First-principles data

## breaking of the Si-N bond in a cluster model of SiBN, Si(NH2)3-NHBH2, by HF with H3O⁺ participation in the aqueous phase, 3 extra explicit H2O, [preassociated etchant] = 1 M, associative mechanism
ωB97M-V/SMD//B3LYP-D4 results
remark: this method missed its lab check; probably overstates the barrier, as another protonated group would leave first; ωB97M-V's Si-N barriers are far below those from measured etch rates
gas-phase electronic component of the free-energy barrier at 25 °C: 150.8 kJ mol⁻¹
solvation part of ΔG_act (continuum model, T = 25 °C): -26.0 kJ mol⁻¹
ZPE contribution to ΔG‡ at 25 °C: -9.5 kJ mol⁻¹
thermal enthalpy correction to ΔG‡ (excluding ZPE) at 25 °C: -1.7 kJ mol⁻¹
ΔG‡ − ΔH‡ at 25 °C (entropic term, −TΔS‡): 4.7 kJ mol⁻¹

## COS adsorbate on the clean (111) surface of copper, coverage 1.14 per nm², reacted: split into CO (on Cu) and S (on Cu), 1 S-C bond opened
r2SCAN+rVV10 results
remark: this method missed its lab check; other products may be lower
energy of reactive adsorption from the gas phase, negative for exothermic adsorption: -2.03 eV

## polar Pca21 HfO2 containing 12.5 Al atoms per 100 cation sites and 3.12 compensating vacancies per 100 O sites (dopants successively filling adjacent cation sheets normal to [001]), Hf28Al4O62 supercell, zero stress
r2SCAN+rVV10 results
remark: not checked against measurements; uncertain, as one strain is very soft
isotropic aggregate bulk modulus, (K_V + K_R)/2: 185 GPa
Hill shear modulus, G_H: 83 GPa

## gaseous NiCl2(AsH3), name: (arsine)dichloronickel
ωB97X-D3(BJ) results
Ni(center)–Cl(ligand) distance: 2.122 Å
Ni–As interatomic distance: 2.414 Å
smallest As–Ni–Cl bond angle: 97 °
max. bond angle As-Ni-Cl: 102 °
angle between two Ni–Cl bonds: 161 °

## FeSi-type RuSi in P213, I on Si's site
DD-RSH-CAM results
remark: an unsure finite-size correction; spin-orbit coupling matters here, and is left out; a less sure level; a charge may not be stable; this method missed its lab check
charge-state transition level (3+/2+) referenced to the VBM: 0.11 eV
charge-state transition level (3+/2+) under the CBM: 0.35 eV
charge-state transition level (2+/+) referenced to the VBM: 0.22 eV
charge-state transition level (2+/+) under the CBM: 0.25 eV

## CH3CHCHC(ads) → CH3CCHC(ads) + H(ads) on the Ru(10-11) surface
non-spin-polarized r2SCAN+rVV10//rev-vdW-DF2 in VASP results
remark: the same calculation in rev-vdW-DF2 missed its lab check; these minima needn't be the lowest
E_a,fwd (from the adjacent pre-TS minimum): 0.293 eV
reverse activation barrier from the local minimum immediately after the transition state: 0.640 eV

## the gas-phase reaction SnBr4 + H2O → SnBr3(OH) + HBr
ωB97M(2)//PBE0-D3(BJ) results
remark: not checked against measurements
enthalpy of reaction at 298 K: 71.2 kJ mol⁻¹

## TiO2:Al,Ta (rutile, 1 Al_Ti + 1 Ta_Ti in 8 f.u.), epitaxial (110) film at a biaxial strain of +2%, most stable of the arrangements tested, P1 structure
LDA results
remark: not checked against measurements; for one orientation of the dopants
strain energy with respect to the stress-free structure: 42.2 meV per formula unit
⟨σ_∥⟩ (tension positive): 9.9 GPa

## substitutional fluorine impurity (F_O) in amorphous InGaZnO4 prepared by melt quenching at 270 K/ps, oxygen site, nearest neighbors in the defect-free cell: Ga 1.84 Å, Zn 2.05 Å, In 2.14 Å, Zn 2.18 Å
HISS results
remark: a learned potential made the glass; not checked against measurements; one site in one model
charge-state transition level (+/-) under the CBM: -0.55 eV

## Hf(OtBu)4 adsorbed on amorphous HfO2 with 6.7 OH per nm², intact molecule, surface coverage 0.42 nm^-2
HSE06-D3//r2SCAN+rVV10 results
remark: not checked against measurements; one small patch, and a learned potential made the glass
adsorption energy (negative if bound): -2.50 eV

## anatase TiO2 with 1 Sb for Ti and 1 N for O in 8 formula units, lowest arrangement found, stress-free, space group Cm, the ideal anatase cell's axes a ≤ b
r2SCAN+rVV10 results
remark: not checked against measurements
unit-cell dimension a: 3.790 Å
unit-cell edge length b: 3.805 Å
cell parameter along the c axis: 9.658 Å
unit-cell volume per formula unit (V/Z): 34.83 Å³

## HfF4(100), top Hf atom (originally bonded to 6 F) carrying 2 acac (the surface has 2 F fewer), 1.52 nm² cell
r2SCAN+rVV10 results
remark: a state may be metastable
Bader net atomic charge (NAC) of Hf: 2.91 e
sum of the Bader charges of the ligands: -1.14 e
outward displacement Δz of the hafnium atom: 0.01 Å
minimum Hf-surface bond length: 2.07 Å
no. of Hf-surface bonds left: 5

## molybdenum phosphide in P-6m2, hexagonal, freestanding 1.68-nm-thick (10-10)-oriented thin film, 12 atomic layers thick, inequivalent surfaces, P termination on top, current in the [1-210] direction at 300 K
RPBE on rescaled r2SCAN geometries results
remark: not checked against measurements
Sharvin conductance per unit width: 11.3 G₀/nm
ballistic conductance per unit cross-sectional area: 0.518 ×10¹⁵ S/m²
ballistic conductance per unit area relative to bulk: 0.857
conductivity normalised by its bulk value at the same constant τ: 0.609

## electron-impact ion-pair formation from gas-phase CuCl(PH3) giving Cu(PH3)⁺ and Cl⁻
PBE0-D3(BJ)//ωB97X-D3(BJ) results
remark: not checked against measurements
thermodynamic energy threshold E_thr at 0 K: 7.26 eV

## bare NiSi(010), in the setting Pnma, whose b is the shortest axis, surface Ni atom (bonded to 5 Si; 0.1 Å below the surface's top heavy atom; one of 4 alike)
r2SCAN+rVV10 results
remark: the thin slab distorts; the surface is metastable, as it has a lower form
smallest bond length d(Ni–Si): 2.27 Å
longest Ni-Si bond distance: 2.62 Å

## rhenium in P6_3/mmc, hexagonal, slip by 1/3[1-100] on the (0001) plane, 3% compressive strain normal to the plane, including the work done against the constant normal stress
LDA on r2SCAN geometries results
remark: not checked against measurements
unstable stacking energy, atoms relaxed only perpendicular to the fault plane: 861 mJ/m²
γ-surface energy at the full slip vector, atoms relaxed only perpendicular to the slip plane: 258 mJ/m²

## gaseous InMe(NH3), name: ammine(methyl)indium
r2SCAN-D4//ωB97X-D3(BJ) results
remark: not checked against measurements
vertical ionization potential: 6.68 eV
adiabatic IP: 6.42 eV

## adsorbed Rh(CH2CHCH2)(CH2CHCH) on Rh(111)
optB88-vdW//rev-vdW-DF2 results
remark: the same calculation in rev-vdW-DF2 missed its lab check
formation energy, ΔE_form, using solid Rh, CH4 gas and H2 gas as references: 4.92 eV

## amorphous HfO2 on an amorphous InGaZnO4 substrate, Hf atom (bonded to 6 O at 2.02 to 2.27 Å and 1 F at 2.19 Å; bonded to the added F; 2.2 Å into the amorphous HfO2 from the interface) at an O vacancy with added 2 F (charge +2; 0.9 Å into the amorphous HfO2 from the interface) in a stack
PBEsol ΔSCF on HSE06 geometries results
remark: atoms' shifts narrowly missed their lab check; one small model of the interface; includes a wider rearrangement of the stack; atoms move off their sites; the frozen core made Hf's shifts 21% too large in test molecules
Hf 4f core-level shift relative to the same atom in the defect-free structure: 0.22 eV
Hf 4f binding-energy shift excluding final-state screening, vs. the same atom with no defect: 0.17 eV
ΔE_B^final(Hf 4f), screening term only, vs. the same atom without the defect: 0.05 eV

## elementary step CH3CH2CH2* + * → CH3CHCH2* + H* on Al3Ti(110) with Al termination
harmonic transition-state theory on optB88-vdW//rev-vdW-DF2 results
remark: the same calculation in rev-vdW-DF2 missed its lab check on barriers
log₁₀ of the forward rate constant k_f (s⁻¹) at 200 °C: 2.0
log₁₀ of the forward rate constant k_f (s⁻¹) at 300 °C: 3.9
log₁₀ of the forward rate constant k_f (s⁻¹) at 400 °C: 5.2
log₁₀(k_−1/s⁻¹), reverse step, per site with θ = 1 for each reacting adsorbate, T = 300 °C: 8.4

## single gas-phase pair of neutral Zr and Au atoms, lowest electronic state obtained, classical binary collision, repulsive part of the potential only, energy in the centre-of-mass frame
scalar-relativistic CCSD(T) results
remark: not checked against measurements
diffusion cross-section Q⁽¹⁾ at E = 100 eV: 5.16 Å²
diffusion cross-section Q⁽¹⁾ at E = 300 eV: 3.40 Å²

## AlMe3 adsorbed on β-Si3N4(0001) with 6.0 Cl and 6.0 NH per nm², intact molecule, surface coverage 0.67 nm^-2
rev-vdW-DF2//r2SCAN+rVV10 results
remark: not checked against measurements; at best metastable, as a reacted form is lower in r2SCAN+rVV10
adsorption energy referenced to half a gas-phase Al2Me6 dimer: 0.10 eV

## 4H-silicon carbide, Cl_C-V_Si complex, 4H polytype, charge +1, spin 1, on the hexagonal site of Si and the quasi-cubic site of C, about Cs symmetry, nucleus: C with 3 Si at 1.82 to 1.83 Å, 3.33 Å from the atom with the most spin
PBEsol on HSE06 geometries results
¹³C isotropic hyperfine parameter a_iso: 44.7 MHz
dipolar ¹³C hyperfine coupling constant T (A∥ = a_iso + 2T): 17.6 MHz
site spin magnetisation (Voronoi-cell integration): 0.418 electrons

## one Na atom on free-standing monolayer 1T-PtS2 with one S vacancy in the upper face, where it lands from below
r2SCAN+rVV10 results
remark: this method missed its lab check
vertical displacement from the sheet midplane, upward positive: -3.07 Å